According to r2SCAN+SOC, the (110) surface of RuRhPt2Al4 (space group P4mm, tetragonal) (d_slab = 4.3 Å) has a work function φ of 4.9 eV. According to DFT (PBEsol), the (101) surface of CaAgF4 (space group I41/a, tetragonal) (d_slab = 9.9 Å) has a work function φ of 6.9 eV. At the DFT (PBEsol) level, the (100) surface of Au4Ag5In (space group C2/m, monoclinic) (d_slab = 21.7 Å) (remark: doubtful: the k-mesh, or the interpolation on it, may be too coarse) shows a work function φ of 4.6 eV. According to BEEF-vdW, the (010) surface of Bi2InSbTe6 (space group Imm2, orthorhombic) (d_slab = 6.3 Å) has a work function φ of 4.3 eV. At the optB88-vdW level, the (11-20) surface of HfZrB4 (space group P6/mmm) (6.3 Å film) shows a work function φ of 4.4 eV. At the DFT (PBEsol) level, the (100) surface of In3AsSb2 (space group Cmc21, orthorhombic) (d_slab = 8.7 Å) shows a work function φ of 4.3 eV. According to DFT (r2SCAN), the (111) surface of Co8N (space group Fm-3m) (4.1 Å film) (remark: doubtful) has a work function φ of 5.1 eV. According to DFT (r2SCAN), the (11-20) surface of BaLaPd2Sb2 (space group P-3m1, trigonal) (d_slab = 4.6 Å) has a work function φ of 4.2 eV. At the BLYP level, the (110) surface of La3FeC3 (space group Cmcm, orthorhombic) (d_slab = 13.4 Å) shows a work function φ of 1.6 eV. At the hybrid DFT (HSE06) level, the (100) surface of Mg2Ru2P (space group P4/mbm, tetragonal) (d_slab = 9.0 Å) (remark: doubtful: the k-mesh, or the interpolation on it, may be too coarse) shows a work function φ of 3.3 eV. At the DFT (r2SCAN) level, the (010) surface of La3Pt4Ge2 (space group C2/m, monoclinic) (d_slab = 4.3 Å) shows a work function φ of 3.3 eV. At the hybrid DFT (HSE06) level, the (110) surface of TaCuZn2 (space group P4mm, tetragonal) (d_slab = 7.9 Å) shows a work function φ of 4.3 eV. According to r2SCAN+rVV10, the (010) surface of marcasite-type OsTe2 (d_slab = 9.6 Å) has a work function φ of 4.9 eV. At the hybrid DFT (HSE06) level, a (10-11) slab of Ta6Al7 (roughly 13 Å in thickness, outermost Al sites occupied by Ge) shows a work function φ of 3.9 eV. According to SOGGA, a sheet of ZrSnS2Te2 (space group Pm) (5 layers) (remark: doubtful) has a work function φ of 5.5 eV. At the r2SCAN+rVV10 level, the (11-20) surface of Pd2Ni2AgIn5 (space group P3m1, trigonal) (d_slab = 8.8 Å) shows a work function φ of 4.6 eV.